Simulation summary

According to r²SCAN, MgMo₂CH₄ in R3̄m, no. 166 has a density of 5.75 g/cm³, a cohesive energy of 3.74 eV/atom and a states at Fermi level of 0.368 per eV per atom.
According to r²SCAN, NbVO₅ in P4, no. 75 has a density of 4.00 g/cm³, an energy above competing phases of 21 meV/atom and a cohesive energy of 6.31 eV/atom.
When PdAl (Pm-3m) is measured, the density is 7.812 g/cm³ (cubic, phase stable above 1128 K, X-ray). At the r²SCAN+rVV10 level, B2 PdAl in Pm-3m shows a density of 7.86 g/cm³, an energy above competing phases of 34 meV/atom, a cohesive energy of 4.98 eV/atom and a states at Fermi level of 0.29 per eV per atom.
Measurements on Tl2TeO4 (phase not stated) find a density of 6.76 g/cm³ (291 K). According to r²SCAN, Tl₂TeO₄ in C2/c, no. 15 has a density of 8.08 g/cm³, an energy above competing phases of -34 meV/atom and a cohesive energy of 3.55 eV/atom.
According to r²SCAN, lithium potassium molybdate in P1, no. 1 has a density of 2.61 g/cm³ and a cohesive energy of 5.02 eV/atom.
At the r²SCAN+rVV10 level, Dy₂MgO₂Cl₄ in R3̄m, no. 166 shows a density of 4.77 g/cm³ and an energy above competing phases of 13 meV/atom.
At the r²SCAN level, γ-ZrH in P42/mmc shows a density of 5.84 g/cm³, an energy above competing phases of -13 meV/atom, a cohesive energy of 4.50 eV/atom and a states at Fermi level of 0.43 per eV per atom.
According to r²SCAN, Cs₂LaCuBr₆ in Fm3̄m, no. 225 has a density of 4.47 g/cm³ and a cohesive energy of 3.51 eV/atom.
At the r²SCAN level, BaPtSi in P6₃/mmc, no. 194 shows a density of 7.83 g/cm³, an energy above competing phases of 180 meV/atom, a cohesive energy of 5.03 eV/atom and a states at Fermi level of 0.77 per eV per atom.
At the r²SCAN level, TiNiSi-type MnCoGe shows a density of 7.96 g/cm³, an energy above competing phases of 21 meV/atom, a cohesive energy of 4.17 eV/atom and a states at Fermi level of 0.16 per eV per atom.
At the r²SCAN level, NaTaWB6 in R3m shows a density of 9.31 g/cm³, an energy above competing phases of 32 meV/atom, a cohesive energy of 6.40 eV/atom and a states at Fermi level of 0.07 per eV per atom.
At the r²SCAN level, YRhSi in Pnma, no. 62 shows a density of 6.77 g/cm³, an energy above competing phases of -8 meV/atom, a cohesive energy of 5.85 eV/atom and a states at Fermi level of 0.42 per eV per atom.
Experimentally, Ag2Se (P212121) has a density of 8 g/cm³ and a cohesive energy of 2.91 eV per atom (heats of formation). At the r²SCAN level, silver selenide in Pbcm, no. 57 shows a density of 7.17 g/cm³, an energy above competing phases of -62 meV/atom and a cohesive energy of 2.89 eV/atom.
At the r²SCAN level, YNbB₄ in P6/mmm, no. 191 shows a density of 5.98 g/cm³, a cohesive energy of 6.68 eV/atom and a states at Fermi level of 0.161 per eV per atom.
According to r²SCAN, Li2PbSnF6 in R3m has a density of 5.89 g/cm³, an energy above competing phases of 24 meV/atom and a cohesive energy of 4.19 eV/atom.
At the r²SCAN level, Pa₃Ru₃Ga₈ in Immm, no. 71 shows a density of 10.31 g/cm³, an energy above competing phases of 29 meV/atom, a cohesive energy of 4.86 eV/atom and a states at Fermi level of 0.47 per eV per atom.
At the r²SCAN level, TlRa2TaO6 in Fm-3m shows a density of 10.04 g/cm³, an energy above competing phases of -59 meV/atom and a cohesive energy of 5.61 eV/atom.
According to r²SCAN, Ta₂OsPtSn₂ in I4̄2d, no. 122 has a density of 13.59 g/cm³, an energy above competing phases of -33 meV/atom and a cohesive energy of 6.48 eV/atom.
According to r²SCAN, CuBe₂BS₄ in I4̄, no. 82 has a density of 3.20 g/cm³, an energy above competing phases of 39 meV/atom and a cohesive energy of 4.48 eV/atom.
According to r²SCAN, RuCu2AlSi in I4mm has a density of 7.65 g/cm³, a cohesive energy of 4.86 eV/atom and a states at Fermi level of 0.263 per eV per atom.
At the r²SCAN level, In2P2O7 in P21/c shows a density of 4.15 g/cm³, an energy above competing phases of 40 meV/atom and a cohesive energy of 4.99 eV/atom.
According to r²SCAN, CaCdSn in P6̄2m, no. 189 has a density of 5.67 g/cm³, an energy above competing phases of 14 meV/atom, a cohesive energy of 2.72 eV/atom and a states at Fermi level of 0.11 per eV per atom.
Experimentally, ThSi (Pnma) has a density of 8.962 g/cm³ (X-ray). According to r²SCAN, thorium monosilicide in Pnma, no. 62 has a density of 8.85 g/cm³, an energy above competing phases of -29 meV/atom, a cohesive energy of 6.02 eV/atom and a states at Fermi level of 0.55 per eV per atom.
At the r²SCAN level, KRa₂LaO₄ in Cmmm, no. 65 shows a density of 6.77 g/cm³, an energy above competing phases of 19 meV/atom and a cohesive energy of 5.06 eV/atom.
As measured, Li4Sr3Sb4 (Immm) has a density of 4.52 g/cm³ (single crystal, measured density). According to r²SCAN+rVV10, Li4Sr3Sb4 in Immm has a density of 4.55 g/cm³, an energy above competing phases of -17 meV/atom, a cohesive energy of 3.18 eV/atom and a states at Fermi level of 0.10 per eV per atom.
At the r²SCAN+rVV10 level, GaAlSe₃ in Cc, no. 9 shows a density of 4.47 g/cm³, an energy above competing phases of 5 meV/atom and a cohesive energy of 3.81 eV/atom.
At the r²SCAN+rVV10 level, BaSrNBr in R-3m shows a density of 5.03 g/cm³, an energy above competing phases of 8 meV/atom and a cohesive energy of 4.13 eV/atom.
According to r²SCAN, MoGaGe in I4mm, no. 107 has a density of 8.72 g/cm³, an energy above competing phases of 121 meV/atom, a cohesive energy of 4.16 eV/atom and a states at Fermi level of 0.56 per eV per atom.
According to r²SCAN+rVV10, LuAu₄ in I4/m, no. 87 (spin-paired calculation) has a density of 17.56 g/cm³, a cohesive energy of 4.59 eV/atom and a states at Fermi level of 0.262 per eV per atom.
At the r²SCAN level, Ra₅Ac in Cmmm, no. 65 shows a density of 5.73 g/cm³, an energy above competing phases of 77 meV/atom, a cohesive energy of 1.73 eV/atom and a states at Fermi level of 0.80 per eV per atom.
According to r²SCAN, ScZr3TiSi3 in P-31m has a density of 5.10 g/cm³, an energy above competing phases of 25 meV/atom, a cohesive energy of 5.83 eV/atom and a states at Fermi level of 0.41 per eV per atom.
At the r²SCAN level, AcTaO₄ in Cmc2₁, no. 36 (spin-paired calculation) shows a density of 9.18 g/cm³ and a cohesive energy of 7.34 eV/atom.